Computed values

rev-vdW-DF2 run on Hf2SSe5W [Cm] finished: formation energy per atom = -1.01 eV atom⁻¹